Crystal & Space group & Case & Method & Remark & Result \\
\hline
CH2CHC(a) → CHCHC(a) + H(a) on the Co(0001) facet & - & - & r2SCAN+rVV10//rev-vdW-DF2 & the same calculation in rev-vdW-DF2 missed its lab check & activation barrier from the adsorbed reactant 0.67 eV \\
N dangling bond (backed by two Si) with added H near the interface of nitrided SiO2 on Si0.75Ge0.25(110) strained to Si & - & depth in Si0.75Ge0.25 = 0.2 Å, relative to interface 2 & hybrid DFT (HSE06) & one site in one model; the defect moves or rebonds away from this site; a lower structure may be missing; this method missed its lab check & passivation reaction energy (negative if exothermic) exchanging atoms with H2 molecules (Fermi level at mid-gap of Si0.75Ge0.25) -1.17 eV \\
underdense amorphous InGaZnO4 of density 4.75 g/cm³ & - & H atom (neighbours Ga at 1.73 Å (which has 3 O), Ga at 1.75 Å (3 O); nearest O at 2.62 and 2.65 Å) at an O vacancy holding one H (charge +1; as H on metal; the missing O was bonded to 2 Ga and 1 Zn; nearest metals Ga at 1.7 Å, Ga at 1.9 Å, Zn at 2.3 Å, Ga at 3.6 Å and In at 3.8 Å) & DFT (r2SCAN) & such values missed their lab check, which had only other elements; a learned potential made the glass & quadrupole coupling C_Q of ²H 0.055 MHz; field-gradient asymmetry η 0.53 \\
[TeO(OH)2(H2O)](aq) & - & sawhorse geometry, spin singlet & ωB97M-V/SMD//B3LYP-D4 with no outer waters & - & Wiberg bond order from Te to oxo 1.16; lowest Wiberg bond order from Te to hydroxide 0.67; highest Wiberg bond order from Te to hydroxide 0.70; Wiberg bond order from Te to water 0.10 \\
zinc blende Al0.75Sc0.25N with Ga on 33.3% of the cation sites & - & stress-free, one quasi-random Al20Ga16Sc12N48 cell & DFT-PBEsol & - & lattice constant a 4.534 Å \\
theta-Al2O3 & C2/m, No. 12 & Mg substituting for Al next to a vacancy on the Al sublattice, at the lowest point of the migration energy curve & DFT-PBEsol & a rival form or path lies close; the pair may not be bound; not checked against measurements & lowest principal value of the elastic dipole (positive if it expands the crystal) (charge -4, Fermi level at the valence band top) -6.7 eV; middle principal value of the elastic dipole (positive if it expands the crystal) (charge -4, Fermi level at the valence band top) 8.2 eV; highest principal value of the elastic dipole (positive if it expands the crystal) (charge -4, Fermi level at the valence band top) 16.8 eV \\
clean Si0.75Ge0.25(001)-2×1 & - & band of the antisymmetric Si-Cl stretch of Cl bonded to Si (one mode per cell) at the reacting site after the step SiH2Cl2(g) → SiHCl2* + H* (at the two atoms of one dimer (bare Si and bare Si)), 2.4 nm² cell & DFT-PBEsol & the product may have lower forms & mean length of the stretching bonds 2.059 Å \\
an isolated pair of neutral F and Hg atoms & - & lowest electronic state found, classical scattering by the repulsive part of the potential, by centre-of-mass energy & scalar-relativistic PBE0 & not checked against measurements & momentum-transfer cross section (at 100 eV) 3.36 Å²; momentum-transfer cross section (at 300 eV) 2.05 Å²; momentum-transfer cross section (at 1000 eV) 1.06 Å²; momentum-transfer cross section (at 3000 eV) 0.519 Å² \\
surface reaction SiHOH_ads → OH_ads + SiH_ads on Mo3Si(110), Si termination & - & - & optB88-vdW//rev-vdW-DF2 & not checked against measurements & reaction energy (each species adsorbed separately) 0.24 eV \\
gaseous GaH(NMe2) & - & name: (dimethylamido)hydridogallium & PBE0-D3(BJ)//ωB97X-D3(BJ) & not checked against measurements & vertical ionization energy 7.75 eV; adiabatic ionization energy 6.58 eV; vertical electron affinity 0.75 eV; adiabatic electron affinity 1.26 eV; anion vertical detachment energy 1.58 eV \\
clean (111) facet of Cu & - & reaction HfCp(NMe2)3 → Hf(C5H5)(NMe2)2* + NMe2* (HfCp(NMe2)3 = (cyclopentadienyl)tris(dimethylamido)hafnium) at a full inhibitor layer of benzotriazole (bound by benzotriazole → C6H4N3* + ½ H2; 4.7 per nm²), 1.48 nm² periodic slab, gas held at 10 Pa & transition-state theory on r2SCAN+rVV10 & not checked against measurements; a surface atom is drawn up, over an unknown barrier; from a constrained structure, not a true saddle; the final products' energy is unknown; with estimated vibrations & log10 of the net rate per site in s⁻¹, ignoring competing reactions (150 °C) -43.1; log10 of the net rate per site in s⁻¹, ignoring competing reactions (250 °C) -35.9; log10 of the net rate per site in s⁻¹, ignoring competing reactions (350 °C) -31.0 \\
TiBr_ads → Ti_ads + Br_ads on the Si termination of C49-TiSi2(021) (unit cell with a < c < b) & - & - & RPBE//rev-vdW-DF2 & the surface itself rearranges & activation barrier from the adsorbed reactant 1.34 eV \\
a 3-atom Co cluster on Si(111), with one H on each top Si atom & - & lowest form found, including any reaction with the surface & DFT-PBEsol & the same calculation in r2SCAN+rVV10 missed its lab check; it reacts with the surface, and a lower structure may well be missing & energy per atom relative to the bulk metal 0.82 eV; binding energy per atom against free atoms (positive if bound) 5.00 eV \\
MoOF2(a) → MoF2(a) + O(a) on the Mo(321) facet & - & - & optB88-vdW//rev-vdW-DF2 & this method puts whole depositions too far uphill & reaction energy (each species adsorbed separately) -0.17 eV \\
non-crystalline Si3N4 with 4.3 surface NH2 and 4.3 surface NH per square nanometer & - & reaction Ru(tmm)(CO)3 → Ru(tmm)(CO)2* + CO (Ru(tmm)(CO)3 = tricarbonyl(trimethylenemethane)ruthenium) at a full inhibitor layer of hexafluoroacetylacetone (enol) (bound by Hhfac + NH2* → C5HO2F6* + NH3; 1.7 per nm²), surface cell area 1.16 nm² & r2SCAN+rVV10 & not checked against measurements; an unconfirmed saddle; its edge-sharing tetrahedra may be unusually reactive; one patch of a glass that a learned potential made; the slab has a lower form & transition-state energy (relative to the separated reactants) 1.94 eV; activation barrier (from the adsorbed state) 2.50 eV; shift of the transition-state energy by the inhibitor (inhibited less uninhibited surface, each at its best site) 1.03 eV \\
wurtzite-phase ZnO (0001) layer between two grounded N-terminated NbN (111) contacts & - & 8 cation layers thick, rock-salt NbN strained to match the film, abrupt interfaces, single domain & LDA on r2SCAN+rVV10 geometries & the same calculation in r2SCAN+rVV10 missed its lab check; an electrode reconstructed; sensitive to the k-mesh; carriers spilled into the film in r2SCAN+rVV10, so barriers and fields reflect a pinned band edge, not the interface; includes any change in the interface's bonding & change in the electron barrier on polarization switching (pointing away from the electrode minus toward it) -0.52 eV \\